We ran B3LYP on ordered Ge$_{0.375}$Si$_{0.625}$ (Pm) and found that its calculated E$_{g}$ (direct) is 1.946 eV.
We ran optB88-vdW on NaCl-type CdS and found that its energy relative to wurtzite is 73.55 meV atom⁻¹.
When InGaSe2 (P63mc) is calculated with PET-OMat-S+D3(BJ) (machine-learned potential), the volume is 27.0 Å³ per atom.
When Pb$_{3}$SSe$_{2}$ (P$\bar{3}$m1) is calculated with PBE, the compression modulus is 49 GPa.